Calculations on CdAl2O4 [P-42m] with GGA-PBEsol yield an electron effective mass of 0.34 m_e.